Simulation summary

RPBE on rescaled PBEsol geometries run on CoAl (space group Pm-3m), free-standing [100] nanowire (d = 0.45 nm), 4-atom Al2Co2 repeat unit finished: highest atom-resolved magnetic moment = 0.72 μ_B, minimum atomic magnetic moment m_min (negative when opposite to the largest moment) = -0.04 μ_B, net total of the atom-resolved magnetic moments (4-atom cell) = 1.36 μ_B
transition-state theory on r2SCAN+rVV10 run on clean (110) facet of W, MoCl5 adsorbed on a full inhibitor layer of methanesulfonic acid (bound by MeSO3H → CH3SO3* + ½ H2; 6.1 per nm²), 1.48 nm² periodic slab, gas held at 10 Pa (remark: not checked against measurements; each molecule is taken to wait as the bound ion; the adsorbed precursor is ionized, so this holds only at about one per cell; with estimated vibrations) finished: base-10 logarithm of the equilibrium fractional coverage of the intact adsorbate at 400 °C, without reactions = 0.0
ωB97M-V//ωB97X-D3(BJ) run on gas-phase dissociation GaCl2(SMe)⁺ → GaCl2⁺ + SMe (remark: not checked against measurements) finished: reaction energy for dissociation at 0 K = 1.98 eV
HSE06 run on zinc-blende SiGe (space group F-43m), vacancy of Si next to interstitial H, an ordered alloy, charge 0, spin 1/2, about Cs symmetry, nucleus: Si with 4 Ge at 2.39 to 2.42 Å, 5.96 Å from the atom with the most spin, mean of 2 alike finished: net spin within the atom's Voronoi cell = 0.027 electrons, atomic s spin population ρs (PAW sphere) = 0.002 electrons, p contribution to the site's PAW-sphere spin magnetisation = 0.011 electrons
ωB97M-V//ωB97X-D3(BJ) run on As⁺ + F + 2e⁻ channel of gas-phase AsF electron ionization (remark: not checked against measurements; an atom's spin-orbit lowering may be too small) finished: minimum energy thermochemically required for the reaction at 0 K = 13.84 eV
HSE06 on r2SCAN geometries run on amorphous 5:1:6 indium-gallium-zinc oxide, In atom (bonded to 5 O and 1 H; to 6 O without the defect; 1.89 Å from the defect) at an O vacancy holding two H (charge +2; as one H on metal and a hydroxyl; the missing O was bonded to 1 In and 3 Zn; nearest metals Zn at 1.8 Å, In at 2.0 Å, Zn at 2.4 Å, Zn at 2.4 Å and In at 3.6 Å) (remark: such values missed their lab check, which had only other elements; a learned potential made the glass; includes a lasting rearrangement of the glass) finished: C_Q(¹¹⁵In) = 106 MHz
PBE0-D3(BJ)//ωB97X-D3(BJ) run on gas-phase dissociative ionization e⁻ + Si(OMe)3(OAc) → Si(OMe)3⁺ + OAc + 2 e⁻ (remark: not checked against measurements) finished: minimum energy thermochemically required for the reaction at 0 K = 11.27 eV
r2SCAN run on amorphous 2:1:2 indium-gallium-zinc oxide, O atom (bonded to 1 In and 3 Zn; 3.57 Å from the defect) at interstitial H (charge -1; as H on metal; nearest metals Zn at 1.8 Å, In at 1.8 Å, Zn at 3.0 Å, Ga at 3.0 Å and In at 3.0 Å) (remark: not checked against measurements; a learned potential made the glass; usually not the lowest form at this charge; includes a lasting rearrangement of the glass; without the cell's charged background, about 0.2 eV higher per unit of positive charge; with the core hole its sign may differ) finished: initial-state O 1s core-level binding energy shift relative to the O average in the defect-free film = -0.04 eV, defect-induced initial-state shift in the O 1s binding energy of the same atom = 0.07 eV